crystal  symmetry  system  functional  electron band mass [mₑ]
Sn2GeSiO8  C2/m, no. 12  -  DFT (PBEsol)  0.23
RbScO2  P63/mmc  -4.5% biaxial strain in the (0001) plane  r2SCAN meta-GGA  0.58